First-principles data

When the (010) surface of gallium monoxide (GaO) [Immm, no. 71] (9.9 Å film) is calculated with r²SCAN+rVV10, the surface energy is 0.75 J m⁻².

When the (100) surface of TiMoCu [P4/nmm] (4.7 Å film) is calculated with r2SCAN, the work function is 3.77 eV.

We ran HLE17 on the (110) surface of CuSnSb2 [I-42d] (6.5 Å film) (remark: doubtful) and found that its electronic density of states near the Fermi level (within about 0.2 eV) is 0.645 states/eV per atom.

We ran r²SCAN+SOC on Cd substituting for Al (5-fold site) in BaZnAl3 [I4mm] (1 in 15) and found that its electronic density of states near the Fermi level (within about 0.4 eV) is 0.360 states/eV per atom.